Within DFT (PBE), ThMn12-type YFe12 is found to have a largest atomic moment of 2.54 μB, a magnetisation of 1.80 T, a size of the spin polarisation at Fermi level of 16 % and a lead of parallel spins over the best other order of 75 meV per magnetic atom. Within r²SCAN+U, Co2WCl7 in Pm, No. 6 (remark: the magnetic order is undecided) is found to have a largest atomic moment of 2.68 μB, a magnetisation of 0.25 T and a lead of parallel spins over the best other order of -84 meV per magnetic atom. Within DFT (PBE), MnAlF5 in Cmcm, No. 63 is found to have a largest atomic moment of 4.10 μB, a magnetisation of 0.00 T and a lead of parallel spins over the best other order of -6 meV per magnetic atom. As measured, MnAlF5 (phase not stated) has an ordered moment of 4.05 μB (for Mn, 1.2 K). CsCrBrCl2 in Cc, No. 9 was studied in r²SCAN+rVV10, where its largest atomic moment equals 3.45 μB, its magnetisation equals 0.00 T and its lead of parallel spins over the best other order equals -23 meV per magnetic atom.